Computed values

hybrid DFT (HSE06) gives an O vacancy close to the o-HfO2(100)/a-Al2O3 heterointerface (depth 0.8 Å into o-HfO2 measured from interface 1, 1 Al + 2 Hf coordination) (remark: one site in one model; this method missed its lab check) an isotropic Hf-177 hyperfine coupling of the atom with the most spin (charge state -1) of 46.1 MHz.